First-principles data

formula	symmetry	theory	remark	formation energy referenced to the Pm3̄m phases of BaSnO₃ and CaSnO₃ [meV/atom]
BaCaSn2O6	Fm-3m	SevenNet-0 (machine-learned potential)	doubtful: the cell and its end members may not have kept one structure	11.11